[LDA] CoTeBr in C2/m, No. 12, nanosheet, 3-layer: computed lowest direct bandgap = 0.392 eV
[r2SCAN] In2Zr8C3N3 in P-3m1, No. 164, substitutional lead impurity at the zirconium site (next to 6 C), 1 in every 24 substituted: electronic DOS in a window of about ±0.4 eV centered on the Fermi energy = 0.306 states/eV per atom
[LDA] Ge7C in P-43m, No. 215: bulk modulus B = 89 GPa
[PBEsol] orthorhombic Cu3Ge(0 0 1) surface, 9.0 Å thick: electronic DOS in a window of about ±0.2 eV centered on the Fermi energy = 0.321 states/eV per atom
[HSE06] GeSi3 in P31m, No. 157, neutral germanium vacancy (site 1 of 2), 72-atom host supercell: max. atomic spin moment m_s = 0.000 μ_B
[AM05] Si2N2O in Cmc21, No. 36, substitutional rhodium impurity at the silicon site, 1 in every 12 substituted (remark: doubtful: it includes the strain energy of another functional's geometry): ΔE_sub = 7.78 eV
[optB88-vdW] Nb2HfSe6, nanosheet: electronic DOS in a window of about ±0.4 eV centered on the Fermi energy = 0.525 states/eV per atom
[r2SCAN] CoTi3Zr3Se2 in P-62m, No. 189, substitutional chlorine impurity at the selenium site, x_Cl = 8.33%: electronic DOS in a window of about ±0.4 eV centered on the Fermi energy = 0.730 states/eV per atom
[r²SCAN+rVV10] Ca6RuO8 in Fm-3m, Ir substituting for Ru, 1 in 4: electronic DOS in a window of about ±0.4 eV centered on the Fermi energy = 0.217 states/eV per atom, near-E_F spin polarization = -72.78 %, total spin magnetic moment of the cell = 6.996 μ_B, max. atomic spin moment m_s = 1.484 μ_B
[r2SCAN] PtRu2Zr6Si6 in Immm, No. 71: enthalpy of formation = -1.00 eV/atom
[r2SCAN] Os2Mn2V3Ta in I4mm, No. 107: enthalpy of formation = -0.23 eV/atom
[r²SCAN+rVV10] B20 NiSi(0 0 1) surface in P213, No. 198, 11.2 Å thick (remark: doubtful: it includes the strain energy of another functional's geometry): surface energy γ = 1.18 J m-2
[r²SCAN+D3(BJ)-ATM+SOC] Mo2WC3 in P-62m, No. 189, substitutional germanium impurity at the carbon site, 1 in every 18 substituted: electronic DOS in a window of about ±0.4 eV centered on the Fermi energy = 0.222 states/eV per atom
[DD-r²SCANH] H6AlO4I in C2/c, No. 15, substitutional tellurium impurity at the iodine site, 1 in every 4 substituted: computed energy separation between the highest filled and lowest empty states = 3.451 eV, total spin magnetic moment of the cell = 1 μ_B, max. atomic spin moment m_s = 0.599 μ_B
[B1WC] AuAgK4P2 in C2/m, No. 12, neutral phosphorus antisite on the silver site, 32-atom host supercell: computed maximum bandgap in the neighbourhood of the Fermi energy = 1.515 eV, computed energy separation between the highest filled and lowest empty states = 1.515 eV
[PBEsol] SnCoIrSc in F-43m, No. 216: c12 = 144.1 GPa, c44 = 96.58 GPa, max. atomic spin moment m_s = 0.994 μ_B, Poisson's ratio ν_H in the Hill approximation = 0.319, polycrystalline longitudinal sound velocity = 4.949 km/s, polycrystalline transverse sound velocity = 2.550 km/s